Calculated properties

crystal, space group, theory, magnetic moment [μB per atom]
hexagonal BaNbO3, P63/mmc, DFT-r2SCAN, 0.00
hexagonal YbCd3, P63/mmc, BEEF-vdW, 0.00
orthorhombic K2PdO2, Immm, r2SCAN+rVV10, 0.00
InNbO3, Fd-3m, DFT-r2SCAN, 0.00
orthorhombic LiCaTl, Pnma, DFT-r2SCAN, 0.00
Y3InO6, Ia-3, DFT-r2SCAN, 0.00
tetragonal K2Be(CN2)2, I-4, DFT-r2SCAN, 0.00
trigonal CeAc2O4F2, P-3m1, r2SCAN+rVV10, 0.00
AuCu3-type YPt3, -, DFT-r2SCAN, 0.00
rhombohedral Y2Ge2Te, R-3m, r2SCAN+rVV10, 0.00
ZrCuAl, Imma, DFT-r2SCAN, 0.35
rhombohedral BaMg2CoH8, R-3m, r2SCAN+rVV10, 0.00
tetragonal YbIn2Sn, P4/mmm, DFT-r2SCAN, 0.00
rhombohedral K3Ag3As2, R-3m, DFT-HSE06, 0.00
tetragonal RaBaN2H2, P4mm, DFT-PBEsol, 0.00
orthorhombic RbTlSe, Pnma, r2SCAN+rVV10, 0.00